At the HSE06 level, a C atom (bonded to 4 Si at 1.88 Å; 6.4 Å into the 4H-SiC from the interface at the Si face (0001) of 4H-SiC) in a stack of 4H-SiC slab with SiO₂-covered polar surfaces (remark: one small model of the interface) shows a ground-state intrinsic atomic orbital charge q_IAO of C of -1.06 e.